DFT results

An O atom (bonded to 1 Ga and 3 Zn; 3.88 Å from the defect) at interstitial H (charge -1; as a hydroxyl; nearest metals Zn at 2.4 Å, Ga at 2.6 Å, Zn at 2.6 Å, Ga at 2.7 Å and Zn at 2.8 Å) in amorphous mixed oxide of indium, gallium and zinc in the atomic proportions 1:1:4 was studied in r2SCAN meta-GGA (remark: not checked against measurements; a learned potential made the glass; the structure isn't a minimum in HSE06; it may ionize in a larger cell; metals trap two of the electrons, and in HSE06 such forms are almost never as stable as charge +1; includes a lasting rearrangement of the glass; without the cell's charged background, about 0.2 eV higher per unit of positive charge; with the core hole its sign may differ), where its initial-state O 1s binding-energy shift (relative to its element's mean in the defect-free film) equals 0.17 eV and its initial-state O 1s binding-energy shift (relative to the same atom without the defect) equals -0.05 eV.
An O atom (bonded to 4 In; 3.54 Å from the defect) at interstitial H (charge -1; as a hydroxyl; nearest metals Ga at 2.3 Å, In at 2.4 Å, In at 2.5 Å, In at 2.7 Å and In at 2.8 Å) in amorphous indium gallium oxide with an atomic In:Ga ratio of 2:1 was studied in r2SCAN meta-GGA (remark: not checked against measurements; a learned potential made the glass; it may ionize in a larger cell; metals trap two of the electrons, and in HSE06 such forms are almost never as stable as charge +1; without the cell's charged background, about 0.2 eV higher per unit of positive charge; with the core hole its sign may differ), where its initial-state O 1s binding-energy shift (relative to its element's mean in the defect-free film) equals -0.72 eV and its initial-state O 1s binding-energy shift (relative to the same atom without the defect) equals -0.34 eV.
Within r2SCAN meta-GGA, an O atom (bonded to 3 In and 1 Zn; 3.13 Å from the defect) at an O vacancy holding two H (charge +2; as one H on metal and a hydroxyl; the missing O was bonded to 2 In and 1 Ga; nearest metals Ga at 1.8 Å, In at 2.3 Å, In at 2.4 Å, Zn at 3.4 Å and Zn at 3.7 Å) in amorphous mixed oxide of indium, gallium and zinc in the atomic proportions 5:1:6 (remark: not checked against measurements; a learned potential made the glass; without the cell's charged background, about 0.2 eV higher per unit of positive charge; with the core hole its sign may differ) is found to have an initial-state O 1s binding-energy shift (relative to its element's mean in the defect-free film) of -0.27 eV and an initial-state O 1s binding-energy shift (relative to the same atom without the defect) of 0.06 eV.
Within r2SCAN meta-GGA, an O atom (neighbours Ga at 1.83 Å (which has 4 O), Ga at 1.83 Å (4 O), Ga at 1.98 Å (5 O)) in amorphous Ga-Zn oxide (Ga:Zn = 5:1) (defect-free, quenched sample 7) (remark: not checked against measurements; a learned potential made the glass) is found to have an initial-state O 1s binding-energy shift (relative to its element's mean in the defect-free film) of 0.30 eV.
Within r2SCAN meta-GGA, an O atom (bonded to 1 In and 2 Ga; 3.29 Å from the defect) at an O vacancy holding one H (charge +1; as H on metal; the missing O was bonded to 2 In and 2 Ga; nearest metals In at 2.1 Å, Ga at 2.2 Å, Ga at 2.4 Å, In at 2.5 Å and Zn at 2.9 Å) in amorphous In-Ga-Zn oxide (In:Ga:Zn = 2:3:1) (remark: not checked against measurements; a learned potential made the glass; without the cell's charged background, about 0.2 eV higher per unit of positive charge; with the core hole its sign may differ) is found to have an initial-state O 1s binding-energy shift (relative to its element's mean in the defect-free film) of 0.15 eV and an initial-state O 1s binding-energy shift (relative to the same atom without the defect) of 0.13 eV.
Within r2SCAN meta-GGA, an O atom (bonded to 3 Ga; 3.69 Å from the defect) at an O vacancy holding one H (charge -1; as H on metal; the missing O was bonded to 3 Ga; nearest metals Ga at 1.9 Å, Ga at 1.9 Å, Ga at 2.0 Å, Ga at 2.6 Å and Ga at 3.2 Å) in amorphous form of Ga2O3 (remark: not checked against measurements; a learned potential made the glass; metals trap two of the electrons; without the cell's charged background, about 0.2 eV higher per unit of positive charge; with the core hole its sign may differ) is found to have an initial-state O 1s binding-energy shift (relative to its element's mean in the defect-free film) of -0.13 eV and an initial-state O 1s binding-energy shift (relative to the same atom without the defect) of -0.10 eV.
An O atom (bonded to 3 In; 3.53 Å from the defect) at interstitial H (charge +1; as a hydroxyl; nearest metals Zn at 2.5 Å, In at 2.6 Å, In at 2.7 Å, In at 2.9 Å and In at 3.1 Å) in amorphous indium zinc oxide with an atomic In:Zn ratio of 5:1 was studied in r2SCAN meta-GGA (remark: not checked against measurements; a learned potential made the glass; without the cell's charged background, about 0.2 eV higher per unit of positive charge; with the core hole its sign may differ), where its initial-state O 1s binding-energy shift (relative to its element's mean in the defect-free film) equals 0.17 eV and its initial-state O 1s binding-energy shift (relative to the same atom without the defect) equals -0.04 eV.
Within r2SCAN meta-GGA, an O atom (bonded to 3 In and 1 Zn; 3.87 Å from the defect) at interstitial H (charge -1; as a hydroxyl; nearest metals Zn at 2.6 Å, In at 2.6 Å, In at 2.9 Å, In at 2.9 Å and In at 3.0 Å) in amorphous In-Ga-Zn oxide (In:Ga:Zn = 2:1:2) (remark: not checked against measurements; a learned potential made the glass; it may ionize in a larger cell; metals trap two of the electrons, and in HSE06 such forms are almost never as stable as charge +1; without the cell's charged background, about 0.2 eV higher per unit of positive charge; with the core hole its sign may differ) is found to have an initial-state O 1s binding-energy shift (relative to its element's mean in the defect-free film) of -0.24 eV and an initial-state O 1s binding-energy shift (relative to the same atom without the defect) of -0.16 eV.
An O atom (bonded to 2 In and 1 Ga; 3.14 Å from the defect) at an O vacancy (charge 0; the missing O was bonded to 3 In; nearest metals In at 1.7 Å, In at 1.9 Å, In at 2.0 Å, In at 3.6 Å and Zn at 3.7 Å) in amorphous mixed oxide of indium, gallium and zinc in the atomic proportions 3:1:1 was studied in r2SCAN meta-GGA (remark: not checked against measurements; a learned potential made the glass; with the core hole its sign may differ), where its initial-state O 1s binding-energy shift (relative to its element's mean in the defect-free film) equals -0.05 eV and its initial-state O 1s binding-energy shift (relative to the same atom without the defect) equals -0.01 eV.
Within r2SCAN meta-GGA, an O atom (bonded to 1 Ga and 3 Zn; 3.29 Å from the defect) at interstitial H (charge -1; as a hydroxyl; nearest metals Zn at 2.5 Å, Ga at 2.5 Å, Zn at 2.5 Å, Ga at 2.7 Å and Zn at 3.0 Å) in amorphous mixed oxide of indium, gallium and zinc in the atomic proportions 1:3:6 (remark: not checked against measurements; a learned potential made the glass; metals trap two of the electrons, and in HSE06 such forms are almost never as stable as charge +1; includes a lasting rearrangement of the glass; without the cell's charged background, about 0.2 eV higher per unit of positive charge; with the core hole its sign may differ) is found to have an initial-state O 1s binding-energy shift (relative to its element's mean in the defect-free film) of -0.20 eV and an initial-state O 1s binding-energy shift (relative to the same atom without the defect) of -0.05 eV.
Within r2SCAN meta-GGA, an O atom (bonded to 1 Ga and 3 Zn; 2.02 Å from the defect) at an O vacancy (charge +2; the missing O was bonded to 2 In and 2 Zn; nearest metals Zn at 1.8 Å, Zn at 2.0 Å, In at 2.4 Å, In at 2.4 Å and Ga at 3.1 Å) in amorphous mixed oxide of indium, gallium and zinc in the atomic proportions 5:1:3 (remark: not checked against measurements; a learned potential made the glass; includes a lasting rearrangement of the glass; without the cell's charged background, about 0.2 eV higher per unit of positive charge; with the core hole its sign may differ) is found to have an initial-state O 1s binding-energy shift (relative to its element's mean in the defect-free film) of 0.78 eV and an initial-state O 1s binding-energy shift (relative to the same atom without the defect) of 0.14 eV.
Within r2SCAN meta-GGA, an O atom (bonded to 3 In and 1 Zn; 2.38 Å from the defect) at an O vacancy (charge +2; the missing O was bonded to 2 In, 1 Ga and 1 Zn; nearest metals In at 1.9 Å, Ga at 2.0 Å, In at 2.6 Å, In at 2.9 Å and Zn at 3.2 Å) in amorphous mixed oxide of indium, gallium and zinc in the atomic proportions 3:1:2 (remark: not checked against measurements; a learned potential made the glass; includes a lasting rearrangement of the glass; without the cell's charged background, about 0.2 eV higher per unit of positive charge; with the core hole its sign may differ) is found to have an initial-state O 1s binding-energy shift (relative to its element's mean in the defect-free film) of 0.43 eV and an initial-state O 1s binding-energy shift (relative to the same atom without the defect) of 0.47 eV.
Within r2SCAN meta-GGA, an O atom (bonded to 1 Ga and 3 Zn; 3.39 Å from the defect) at an O vacancy (charge +2; the missing O was bonded to 1 Ga and 2 Zn; nearest metals Zn at 1.9 Å, Ga at 2.4 Å, Zn at 2.4 Å, Ga at 2.7 Å and Zn at 2.8 Å) in amorphous Ga-Zn oxide (Ga:Zn = 1:1) (remark: not checked against measurements; a learned potential made the glass; without the cell's charged background, about 0.2 eV higher per unit of positive charge; with the core hole its sign may differ) is found to have an initial-state O 1s binding-energy shift (relative to its element's mean in the defect-free film) of 0.31 eV and an initial-state O 1s binding-energy shift (relative to the same atom without the defect) of 0.15 eV.
An O atom (bonded to 1 In and 3 Zn; 3.72 Å from the defect) at interstitial H (charge -1; as a hydroxyl; nearest metals Zn at 2.3 Å, Zn at 2.4 Å, Zn at 2.5 Å, Zn at 2.5 Å and Zn at 2.5 Å) in amorphous indium zinc oxide with an atomic In:Zn ratio of 1:3 was studied in r2SCAN meta-GGA (remark: not checked against measurements; a learned potential made the glass; it may ionize in a larger cell; metals trap two of the electrons, and in HSE06 such forms are almost never as stable as charge +1; without the cell's charged background, about 0.2 eV higher per unit of positive charge; with the core hole its sign may differ), where its initial-state O 1s binding-energy shift (relative to its element's mean in the defect-free film) equals 0.14 eV and its initial-state O 1s binding-energy shift (relative to the same atom without the defect) equals 0.27 eV.
Within r2SCAN meta-GGA, an O atom (bonded to 1 In, 2 Ga and 1 Zn; to 1 In, 1 Ga and 1 Zn without the defect; 2.89 Å from the defect) at an O vacancy holding one H (charge -1; as H on metal; the missing O was bonded to 1 In, 1 Ga and 2 Zn; nearest metals Zn at 1.9 Å, Zn at 2.0 Å, Ga at 2.2 Å, In at 2.2 Å and Ga at 3.4 Å) in amorphous mixed oxide of indium, gallium and zinc in the atomic proportions 1:4:1 (remark: not checked against measurements; a learned potential made the glass; metals trap two of the electrons, and in HSE06 such forms are almost never as stable as charge +1; includes a lasting rearrangement of the glass; without the cell's charged background, about 0.2 eV higher per unit of positive charge; with the core hole its sign may differ) is found to have an initial-state O 1s binding-energy shift (relative to its element's mean in the defect-free film) of -0.08 eV and an initial-state O 1s binding-energy shift (relative to the same atom without the defect) of 0.27 eV.
An O atom (bonded to 1 In, 2 Ga and 1 Zn; 2.59 Å from the defect) at an O vacancy holding one H (charge -1; as H on metal; the missing O was bonded to 2 Ga and 2 Zn; nearest metals Ga at 1.6 Å, Zn at 1.7 Å, Zn at 2.0 Å, Ga at 2.5 Å and Zn at 3.4 Å) in amorphous InGaZnO4 (cooled at 3 K/ps) was studied in r2SCAN meta-GGA (remark: not checked against measurements; a learned potential made the glass; it may ionize in a larger cell; metals trap two of the electrons, and in HSE06 such forms are almost never as stable as charge +1; without the cell's charged background, about 0.2 eV higher per unit of positive charge; with the core hole its sign may differ), where its initial-state O 1s binding-energy shift (relative to its element's mean in the defect-free film) equals 0.23 eV and its initial-state O 1s binding-energy shift (relative to the same atom without the defect) equals 0.21 eV.